Calculated properties

Compound & Symmetry & Case & Method & Remark & Energy of substitution [eV] \\
\hline
BaSrF2Cl2 & Imma & S substituting for Cl (9-fold site), 1 in 8 & PBE & - & 3.25 \\
Nb2CP & P63/mmc & niobium-site tantalum, 1 in 16 & PET-OMat-S (machine-learned potential) & - & -0.04 \\
In3P2As & P3m1 & indium-site cadmium (next to 3 As and 1 P), 1 in 12 & PBE+D3(BJ) & doubtful: it includes the strain energy of another functional's geometry & 0.84 \\
CoAg & R-3m & Mg substituting for Ag, 1 in 16 & r²SCAN & doubtful: it includes the strain energy of another functional's geometry & -1.00 \\
delafossite PdCoO2 & - & oxygen-site nitrogen, 1 in 14 & r²SCAN & doubtful: it includes the strain energy of another functional's geometry & 2.74 \\
zinc blende ZnS & - & sulfur-site chlorine, 1 in 16 & SevenNet-0 (machine-learned potential) & - & 0.07 \\
SrAg2AlSb & I4mm & strontium-site barium, 1 in 5 & PET-OMAD-S (machine-learned potential) & - & 0.04 \\
Y3AlN4 & R-3m & O substituting for N (next to 6 Y), 1 in 16 & r²SCAN & - & -3.07 \\
alpha-strontium disilicide & - & silicon-site aluminum, 1 in 16 & PBEsol & doubtful & 0.21 \\
Ti2WMoSi4 & Pmm2 & titanium-site hafnium (next to 6 Si, 2 Ti and 4 W), 1 in 8 & MS2 & doubtful: it includes the strain energy of another functional's geometry & 0.42 \\
HfSn2S5Se & P3m1 & selenium-site chlorine, 1 in 4 & r2SCAN+D3(BJ) & - & -0.58 \\
Ta2PdS6 & C2/m & sulfur-site antimony (site 1 of 3), 1 in 18 & PBE+D3(BJ) & - & 1.98 \\
TaV2 Laves phase & Fd-3m & tantalum-site hafnium, 1 in 8 & PET-MAD-S 1.6 (machine-learned potential) & - & 0.62 \\
Ti4CN3 & Pm-3m & carbon-site oxygen, 1 in 4 & SevenNet-0 (machine-learned potential) & - & -3.18 \\
SiGe2C & P-4m2 & Ga substituting for Si, 1 in 8 & rSCAN & doubtful: it includes the strain energy of another functional's geometry & 0.44 \\
hexagonal WSi2 & P6222 & Ga substituting for Si, 1 in 18 & AM05 & doubtful: it includes the strain energy of another functional's geometry & 0.32 \\
Hf2S3Se & P3m1 & In substituting for Hf (next to 6 S), 1 in 8 & PBE+D3(BJ) & - & 4.38 \\
SiGe & P21/m & germanium-site sulfur (next to 3 Ge and 1 Si), under -1.2% of biaxial strain in the (001) plane ({110} on the underlying cubic axes), 1 in 16 & PBE & - & 1.09 \\
tetragonal strontium nickel tungstate & - & oxygen-site chlorine (6-fold site), 1 in 18 & PBEsol & doubtful & 3.15 \\
zinc-blende InAs & F-43m & Zn substituting for In, 1 in 16 & PBE & - & 0.47 \\
zirconium trichloride & P63/mcm & zirconium-site tin, 1 in 6 & PBE+D3(BJ) & - & 2.00 \\
TaNbO5 & P21/m & oxygen-site nitrogen (next to 1 Nb and 1 Ta), 1 in 20 & r²SCAN & doubtful: it includes the strain energy of another functional's geometry & 4.74 \\
WNbSi4 & C2/m & niobium-site rhenium, 1 in 6 & PBE & - & 0.21 \\
Hf2CH & R-3m & N substituting for C, 1 in 7 & SevenNet-l3i5 (machine-learned potential) & - & -1.55 \\
α-Ga2O3 & R-3c & Mg substituting for Ga, 1 in 16 & PBEsol+D3(BJ) & doubtful: it includes the strain energy of another functional's geometry & 0.49 \\
Ta2W3CN4 & P-6m2 & carbon-site oxygen, 1 in 4 & PBEsol & - & -2.68 \\
Ge5SiN8 & Pm & nitrogen-site selenium (site 2 of 8), 1 in 16 & revPBE+D3(BJ) & doubtful: it includes the strain energy of another functional's geometry & 2.79 \\
Cd4Mg2S3Se3 & P-3m1 & As substituting for S (next to 6 Mg), 1 in 9 & MACE-MPA-0 (machine-learned potential) & - & 1.97 \\
TaGeSi & P3212 & tantalum-site tin, 1 in 9 & PET-MAD-S 1.6 (machine-learned potential) & - & 4.52 \\
W2Mo2S7Te & P3m1 & sulfur-site nitrogen (site 1 of 7), 1 in 21 & LDA & doubtful: it includes the strain energy of another functional's geometry & 1.60 \\
C15 ZrV2 & Fd-3m & Ru substituting for V, 1 in 16 & PBEsol & - & -2.00 \\
In3P2Sb & P3m1 & phosphorus-site arsenic (site 1 of 2), 1 in 8 & PBE+D4 & doubtful: it includes the strain energy of another functional's geometry & -0.02 \\